Calculated properties

HSE06 hybrid DFT run on NiPdLaGe2 (P4/nmm) (remark: doubtful: it includes the strain energy of another functional's geometry) finished: formation energy = -0.89 eV per atom
HSEsol run on PtIr5 (Cmmm), (010) slab, 11.6 Å thin film finished: calculated band gap = 0.00 eV
r2SCAN meta-GGA run on K2NiF4-type Ca2SiO4 (I4/mmm), Mo dopant on a Si site, on 1 of 5 sublattice sites finished: lattice constant a = 3.644 Å, lattice constant c = 11.70 Å, mean distance from the doped site to its 6 nearest neighbours = 1.976 Å, change in volume per atom = 4.890 %
DFT (PBEsol) run on SnCu2S2Se (Cmc2_1) (remark: without LO-TO splitting) finished: highest zone-center phonon = 341 cm⁻¹
HSEsol run on Cd3Hg2Se5 (R3m), (11-20) surface, 8.6 Å film finished: calculated smallest direct gap = 1.685 eV
HSE06 hybrid DFT run on CuCdTi4 (Pmmn) (remark: doubtful: it includes the strain energy of another functional's geometry) finished: formation energy = -0.05 eV per atom
r2SCAN meta-GGA run on Zr5NiZn4 (P4/mmm) finished: volume = 17.9 Å³ per atom
DFT (PBEsol) run on RhAg5Au3 (Imm2) finished: volume = 16.5 Å³ per atom